DFT results

| compound | case | functional | remark | result |
|---|---|---|---|---|
| a-Ga-Zn-O (cation ratio Ga:Zn = 1:2) | Zn atom (neighbours O at 1.98, 2.09 and 2.10 Å; H at 1.75 Å; nearest metal Ga at 2.74 Å; 1.68 Å from the defect) at an O vacancy holding one H (charge 0; as H on metal; the missing O was bonded to 2 Ga and 1 Zn; nearest metals Zn at 1.7 Å, Ga at 2.1 Å, Ga at 2.1 Å, Ga at 3.4 Å and Zn at 3.4 Å) | LAK on r²SCAN geometries | not checked against measurements; a learned potential made the glass; it may ionize in a larger cell; the isotropic part lacks core polarization; this form is never the stable one in HSE06 | isotropic ⁶⁷Zn hyperfine coupling 33.1 MHz; principal ⁶⁷Zn hyperfine value (smallest in size) 27.8 MHz; principal ⁶⁷Zn hyperfine value (middle in size) 29.8 MHz; principal ⁶⁷Zn hyperfine value (largest in size) 41.6 MHz |
| α-Al2O3 | substitutional Ga impurity at the Al site next to a substitutional C impurity at the O site, charge -1, spin 1/2, about C1 symmetry, nucleus: Al with 5 O at 1.85 to 2.10 Å and 1 C at 1.98 Å, 1.98 Å from the atom with the most spin | PBEsol on HSE06 geometries | - | quadrupole coupling eQVzz/h of ²⁷Al -10.8 MHz; net spin on the atom (in its Voronoi cell) 0.026 electrons |